First-principles data

W(110) (clean surface), C atom (in CH3In; bonded to 3 H and In) of reacted InMe3 (split into CH3In (on W) and 2 × CH3 (on W)), 0.88 nm⁻² coverage | PBEsol ΔSCF on r²SCAN+rVV10 geometries (remark: not checked against measurements; other products may be lower; a charge-transfer final state, so the main line may lie higher) | core-level C 1s binding-energy shift (relative to C bonded to 3 H and In in gaseous InMe3, after adding the adsorbate-free surface's work function): -0.84 eV
am-SiO₂ with a surface concentration of 4.1 Si-CH₃ moieties per nm², C atom (in C4H8O; bonded to H, O and C, and to C of the surface) of reacted butanal (turned into C5H11O (with CH3 from the slab, on Si)), 0.69 nm⁻² coverage | r²SCAN ΔSCF on r²SCAN+rVV10 geometries (remark: not checked against measurements; one small patch, and a learned potential made the glass; other products may be lower) | core-level C 1s binding-energy shift (relative to C bonded to H, O and C in gaseous butanal): -2.62 eV | initial-state part of the C 1s shift (relative to C bonded to H, O and C in gaseous butanal): -1.12 eV | final-state (screening) part of the C 1s shift (relative to C bonded to H, O and C in gaseous butanal): -1.50 eV
bare Ge(100), with buckled dimers (p(2×2)), C atom (in C9H24HfN3; bonded to 3 H and C; C-C 1.52 Å) of the adsorbed product of the step Hf(NEtMe)4 → Hf(NEtMe)3* + NEtMe*, coverage 0.78 per nm² | HSE06 ΔSCF on r²SCAN+rVV10 geometries (remark: not checked against measurements; the product may have lower forms) | core-level C 1s binding-energy shift (relative to C bonded to 3 H and C in gaseous Hf(NEtMe)4): 0.32 eV
pristine RuAl (110) facet, C atom (bonded to H and 2 C, and to Ru of the surface; one of 4 alike) of intact adsorbed HfCp(NMe2)3, 1.00 nm⁻² coverage | r²SCAN ΔSCF on r²SCAN+rVV10 geometries (remark: not checked against measurements; partly dissociated, with a bond stretched by over 18%; at best metastable, as a reacted form is lower) | core-level C 1s binding-energy shift (relative to C bonded to H, 2 C and Hf in gaseous HfCp(NMe2)3, after adding the adsorbate-free surface's work function): -1.37 eV | initial-state part of the C 1s shift (relative to C bonded to H, 2 C and Hf in gaseous HfCp(NMe2)3, after adding the adsorbate-free surface's work function): 1.19 eV | final-state (screening) part of the C 1s shift (relative to C bonded to H, 2 C and Hf in gaseous HfCp(NMe2)3, after adding the adsorbate-free surface's work function): -2.56 eV